Computed values

bare Ru(0001) surface, reaction [C2H3O2]* + Ru(C6H6)(chd) → [C2H3O2]Ru(C6H6)* + chd (Ru(C6H6)(chd) = (benzene)(1,3-cyclohexadiene)ruthenium) at a full inhibitor layer of acetic acid (bound by AcOH → C2H3O2* + ½ H2; 7.6 per nm²), 1.57 nm² slab cell, gas phase at 10 Pa
functional: transition-state theory on rev-vdW-DF2//r2SCAN+rVV10
remark: not checked against measurements; from a constrained structure, not a true saddle; the true top may be higher; with estimated vibrations
Arrhenius activation energy Ea with the adsorbed state as initial state, T = 250 °C: 2.99 eV
log10 of the surface reaction rate constant relative to the adsorbed state, k in s⁻¹, T = 250 °C: -15.9
log10 of the reaction probability at 250 °C: -31.6

sinoite (Si2ON2), gold atom occupying a silicon lattice site, atoms exchanged with reservoirs of the pure elements
functional: HSE
remark: not checked against measurements
defect formation energy with EF halfway between the VBM and CBM: 9.75 eV
defect charge state q (EF at midgap): -2 e
charge-state +1 formation energy (EF at the VB maximum): 10.96 eV
charge-state 0 formation energy (EF at the VB maximum): 11.34 eV
charge-state -1 formation energy (EF at the VB maximum): 13.12 eV
charge-state -2 formation energy (EF at the VB maximum): 16.35 eV

Mo(110) with adsorbed cyclo-CCHCHCHCHCH
functional: rev-vdW-DF2
remark: this method missed its lab check
formation energy w.r.t. CH4(g) + H2(g): 4.66 eV

a-GaZnO (Ga:Zn = 2:1), O atom (bonded to 1 Ga and 2 Zn; 3.50 Å from the defect) at interstitial H (charge +1; as a hydroxyl; nearest metals Zn at 2.3 Å, Ga at 2.4 Å, Zn at 2.6 Å, Zn at 2.8 Å and Ga at 3.1 Å)
functional: HSE06 on r2SCAN geometries
remark: such values missed their lab check; a learned potential made the glass; the sign means little, as η is near 1
nuclear quadrupole coupling constant C_Q of ¹⁷O: -3.61 MHz

a-Al2O3 (7.2 OH/nm²), reaction MoF6 → MoF5* + F* at a full inhibitor layer of butylphosphonic acid (bound by BuPO3H2 + OH* → PC4H10O3* + H2O; 5.4 per nm²), less one molecule per cell,, lateral cell area: 1.11 nm²
functional: optB88-vdW//r2SCAN+rVV10
remark: not checked against measurements; a higher saddle may lie on the way; an unconfirmed saddle; one patch of a glass that a learned potential made; the reference layer relaxed to a lower form; the slab has a lower form
apparent activation energy relative to the separated reactants: 0.26 eV
activation barrier relative to the adsorbed state: 1.14 eV
transition-state energy difference between the inhibited and uninhibited surfaces (inhibited − uninhibited, each at its best site): 1.89 eV

gaseous LaI3, name: lanthanum triiodide
functional: PBE0-D3(BJ)//ωB97X-D3(BJ)
remark: not checked against measurements; probably a little low, as the bonds to iodine come out too short
vertical electron affinity: 1.67 eV
VDE (anion): 1.85 eV

aqueous oxidation of the Si-Si bond of Si(SiH3)(SnH3)(OH)-SiH3 (a cluster model of SiGeSn) by peracetic acid, stepwise oxidative pathway, 1 M etchant, 3 added explicit waters
functional: ωB97M-V/SMD//B3LYP-D4
remark: this method missed its lab check
ΔE_elec of the reactant complex vs. separated reactants: -41.9 kJ mol⁻¹
electronic energy of TS1 (Si–O bond formation and 2 H transfers) relative to the separated reactants: 11.7 kJ mol⁻¹
ΔEel(separated reactants → intermediate adduct): 0.1 kJ mol⁻¹
electronic energy of the second transition state relative to the separated reactants (Si-O forms, Si-Si breaks, O-O breaks and 2 H transfers): 27.1 kJ/mol
electronic energy of the post-reaction complex with respect to the separated reactants: -571.6 kJ mol⁻¹

isolated system of one neutral sulfur atom and one neutral germanium atom, lowest electronic state found, relative to the separated-atom limit
functional: scalar-relativistic CCSD(T)
remark: not checked against measurements
pair interaction energy at an interatomic distance of 0.5 Å: 1013.2 eV
pair interaction energy at an interatomic distance of 0.6 Å: 560.2 eV
pair interaction energy at an interatomic distance of 0.7 Å: 316.8 eV
pair interaction energy at an interatomic distance of 0.8 Å: 190.6 eV
pair interaction energy at an interatomic distance of 0.9 Å: 120.6 eV
pair interaction energy at an interatomic distance of 1 Å: 78.12 eV

CH3F surface species on an Al3Ti(110) slab with aluminum termination
functional: optB88-vdW//rev-vdW-DF2
remark: the same calculation in rev-vdW-DF2 missed its lab check on binding energies
adsorption Gibbs free energy ΔG_ads(T, p) at T = 200 °C and p = 10 Pa, harmonic approximation: 0.74 eV
adsorption Gibbs free energy ΔG_ads(T, p) at T = 300 °C and p = 10 Pa, harmonic approximation: 0.93 eV
adsorption Gibbs free energy ΔG_ads(T, p) at T = 400 °C and p = 10 Pa, harmonic approximation: 1.12 eV

one Pb atom on free-standing monolayer 1H-WS2 with one S vacancy in the upper face, where it lands from above, in a periodic sheet of 80 atoms
functional: HSE06+rVV10 on r2SCAN+rVV10 geometries
HOMO energy relative to the vacuum level on the atom's side: -5.47 eV
LUMO level, with the atom-side vacuum level as zero: -4.46 eV

the reaction CH2CHCCH* → CHCHCCH* + H* on Co/Si-terminated CoSi2(110)
functional: harmonic transition-state theory on RPBE//rev-vdW-DF2
log10 kf(200 °C) in s⁻¹: 6.5
log10 kf(300 °C) in s⁻¹: 7.6
log10 kf(400 °C) in s⁻¹: 8.4
log10 of the reverse rate constant in s⁻¹ at 300 °C, per site at unit coverages: 7.2
log10 of the reaction probability per gas-surface collision at 300 °C: 0.0

AlBrI2(ads) → AlI2(ads) + Br(ads) on Al-terminated Al3Ta(110)
functional: optB88-vdW//rev-vdW-DF2
remark: this method puts whole depositions too far uphill
reaction energy relative to isolated adsorbed species, without coadsorbate interactions: 0.32 eV

face-centered cubic Rh
functional: PBEsol + Boltzmann transport
resistivity due to electron-phonon scattering at 295 K: 4.10 μΩ cm
resistivity due to electron-phonon scattering at 373 K: 5.33 μΩ cm
resistivity due to electron-phonon scattering at 673 K: 9.98 μΩ cm

Cs4Au7Sn2 [R-3m], r2SCAN structure
functional: LAK + Boltzmann transport with a constant relaxation time
remark: the same calculation in r2SCAN missed its lab check on Hall coefficients for a constant mean free path; a component's sign depends on the scattering that is assumed
ordinary RH at 295 K (H ∥ a, low-field limit, negative if electron-like): -1.78 ×10⁻¹⁰ m³/C
low-field ordinary RH (295 K, H ∥ c): -28.6 ×10⁻¹⁰ m³/C
directional mean of the ordinary Hall coefficient for ωcτ ≪ 1 at 295 K (RH < 0 for electrons): -10.7 ×10⁻¹⁰ m³/C

bond cleavage in isolated ZrCl3(OAc)⁻ giving ZrCl3⁻ + OAc
functional: ωB97M-V//ωB97X-D3(BJ)
remark: not checked against measurements; a ground state's spin is unsure
E_diss at 0 K: 5.29 eV

amorphous InGaZnO4, O atom (bonded to 1 In, 2 Ga and 1 Zn; 3.38 Å from the defect) at an O vacancy holding one H (charge -1; as H on metal; the missing O was bonded to 2 Ga and 1 Zn; nearest metals In at 2.0 Å, In at 2.1 Å, In at 2.4 Å, Ga at 2.8 Å and Ga at 3.5 Å)
functional: HSE06 on r2SCAN geometries
remark: such values missed their lab check; a learned potential made the glass; it may ionize in a larger cell; metals trap two of the electrons, and in HSE06 such forms are almost never as stable as charge +1
nuclear quadrupole coupling constant C_Q of ¹⁷O: -2.28 MHz

gas-phase dissociative ionization e⁻ + Ru(C4H6)(CO)2 → Ru(CO)2 + 1,3-C4H6⁺ + 2 e⁻, ligand: butadiene
functional: PBE0-D3(BJ)//ωB97X-D3(BJ)
remark: not checked against measurements
thermodynamic threshold energy at 0 K: 11.41 eV

a-Ta2O5 (4.7 OH/nm²), reaction HfCp2Cl2 → Hf(C5H5)2Cl* + Cl* (HfCp2Cl2 = dichlorobis(cyclopentadienyl)hafnium), 1.27 nm² slab cell, gas phase at 10 Pa
functional: transition-state theory on HSE06-D3(BJ)//r2SCAN+rVV10
remark: r2SCAN+rVV10 missed its lab check on sticking probabilities; one patch of a glass that a learned potential made; the product can fall back, so it assumes a further step that takes 1 s; the slab has a lower form
log10 of the site-normalised net rate (s⁻¹) at 150 °C, parallel reactions not considered: -2.8
log10 of the site-normalised net rate (s⁻¹) at 250 °C, parallel reactions not considered: -2.4
log10 of the site-normalised net rate (s⁻¹) at 350 °C, parallel reactions not considered: -3.1
log10 of the site-normalised net rate (s⁻¹) at 450 °C, parallel reactions not considered: -4.6

polar orthorhombic (Pca21) HfO2 with Y on 12.5% of the cation sites and Nb on 12.5% of the cation sites, stress-free, one quasi-random Hf24Y4Nb4O64 cell, uniform polarization reversal through the tetragonal structure
functional: r2SCAN+rVV10
remark: not checked against measurements
polarization reversal barrier: 50.0 meV per formula unit
E_reversed − E_initial (dopants fixed in place): -3.2 meV per formula unit
Psp (half the switching charge along c): 53.6 μC/cm2

low quartz (SiO2), copper-carbon pair (Cu_i–C_O), charge +1, spin 1, about C1 symmetry, nucleus: Cu with 1 C at 1.90 Å and 3 O at 2.05 to 2.11 Å, part of the defect, 1.9 Å from the atom with the most spin
functional: PBEsol on HSE06 geometries
remark: transition-metal guests' couplings missed their lab check; the ground state is unsure; the orbital term is left out, and may be large
⁶³Cu anisotropic hyperfine constant b (A∥ = a + 2b): 73.3 MHz

bare Cu(111), reaction [Cl]* + Hf(NMe2)4 → NMe2* + [Cl]Hf(NMe2)3 (Hf(NMe2)4 = tetrakis(dimethylamido)hafnium) at a full inhibitor layer of trichloro(propyl)silane (bound by Si(nPr)Cl3 → SiC3H7Cl2* + Cl*; 2.0 per nm²), 1.48 nm² cell
functional: r2SCAN+rVV10
remark: not checked against measurements; from a constrained structure, not a true saddle
apparent activation energy relative to the separated reactants: 0.24 eV
activation barrier relative to the adsorbed state: 0.98 eV

gas-phase dissociative ionization e⁻ + IrCp(C2H4)(CO) → Ir(C2H4)(CO)⁺ + Cp + 2 e⁻
functional: B2GP-PLYP-D3(BJ)//ωB97X-D3(BJ)
remark: not checked against measurements
thermodynamic threshold energy at 0 K: 12.11 eV

4H-SiC, V_C, 4H structure, h site of the C sublattice, defect charge +2, 1 × 10^20 defects per cm³, scattering by free carriers omitted
functional: r2SCAN + T-matrix and Boltzmann transport
remark: this method missed its lab check on dopants that give free carriers; the defect's scattering is probably a little low; a lower structure may have been missed; this charge state may not be the stable one
average phonon-defect scattering rate at 2 THz: 0.49 ns⁻¹
average phonon-defect scattering rate at 3 THz: 3.1 ns⁻¹
average phonon-defect scattering rate at 4 THz: 17 ns⁻¹
average phonon-defect scattering rate at 6 THz: 350 ns⁻¹
average phonon-defect scattering rate at 8 THz: 110 ns⁻¹
average phonon-defect scattering rate at 12 THz: 98 ns⁻¹

an isolated pair of neutral Rb and Os atoms, lowest electronic state found, the interaction energy over the bare nuclei's repulsion
functional: scalar-relativistic r2SCAN
remark: not checked against measurements; lacks spin-orbit coupling, which matters here
φ(r = 1.8 Å): 0.000246
φ(r = 2 Å): 0.000101
φ(r = 2.2 Å): 1.71e-05
φ(r = 2.4 Å): -3.92e-05
φ(r = 2.6 Å): -7.78e-05

the reaction Rh(CH2CHCH)(CO)2* → Rh(CO)2* + CH2CHCH* on Si-terminated MnP-type RhSi(011) (axes b < a < c)
functional: r2SCAN+rVV10//rev-vdW-DF2
remark: the same calculation in rev-vdW-DF2 missed its lab check
barrier height from the adsorbed reactant to the transition state: 0.02 eV

HfO2:Al,Ta (3.12 and 3.12 cat%, respectively) in the monoclinic P21/c phase, zero stress, one Hf30AlTaO64 special quasirandom structure (SQS)
functional: HSE06 on r2SCAN+rVV10 geometries
remark: not checked against measurements
total energy relative to the ferroelectric orthorhombic phase (Pca21): -72.4 meV per formula unit

interfacial O in the Cu(111)/N-TiN(111) coincidence interface (N-terminated TiN), one solute atom per 0.66 nm², with TiN strained -2.4% and -2.4% to fit a 4:3 surface-cell match at 30° rotation
functional: RPBE
remark: the same calculation in r2SCAN missed its lab check; an idealized interface, with no sites tried inside the TiN
Rice-Wang ΔW_sep per solute, solute retained on the cleaved Cu surface (< 0 embrittling): -1.37 eV

bare Ge(111), with adatoms and rest atoms (2×2), etch step NF3(g) → F (on 1 Ge) + NF2 (near the surface, with no covalent bond to it) (NF3 breaking its N-F bond), lateral cell area of 1.66 nm²
functional: r2SCAN+rVV10
F-N separation at the saddle point (bond broken in the reaction): 1.68 Å
lower bound on the imaginary frequency of the transition state: 287 1/cm

monoclinic (P21/c) ZrO2 with In on 12.5% of the cation sites and Ta on 12.5% of the cation sites, stress-free, one quasi-random Zr24In4Ta4O64 cell
functional: LDA
remark: not checked against measurements
one third of the trace of the optical dielectric tensor: 5.36

gas-phase reaction GaCl2(NHtBu) → GaCl2 + NHtBu
functional: r2SCAN-D4//PBE0-D3(BJ)
remark: not checked against measurements
enthalpy of bond dissociation at 298 K: 312.5 kJ mol⁻¹

amorphous In-Ga-Zn-O (In:Ga:Zn = 4:2:3), Ga atom (bonded to 4 O; 2.97 Å from the defect) at an O vacancy (charge +2; the missing O was bonded to 3 In; nearest metals In at 2.3 Å, In at 2.4 Å, In at 2.7 Å, Ga at 3.0 Å and Zn at 3.1 Å)
functional: r²SCAN
remark: not checked against measurements; a learned potential made the glass; includes a lasting rearrangement of the glass; without the cell's charged background, about 0.2 eV higher per unit of positive charge; with the core hole its sign may differ
Ga 1s binding energy shift in the initial-state approximation, relative to the Ga mean in the pristine film: -0.24 eV
initial-state Ga 1s core-level binding energy shift relative to the same atom in the defect-free structure: 0.29 eV

the gas-phase dissociative ionization e⁻ + WPhF5 → WF5 + Ph⁺ + 2 e⁻
functional: r2SCAN-D4//ωB97X-D3(BJ)
remark: not checked against measurements
thermodynamic threshold energy at 0 K: 10.87 eV